Calculations on Al(dmap)(CH3) adsorbed on Al/Ni-terminated NiAl(110) precovered with 3.2 Al(CH3) per nm² (0.94 nm² cell, dmap: 1-dimethylamino-2-propoxide) with rev-vdW-DF2 yield a carbon–oxygen bond length in the adsorbate of 1.44 Å, an aluminum–nitrogen bond length in the adsorbate of 2.16 Å and a longest intra-adsorbate C-N bond length of 1.49 Å.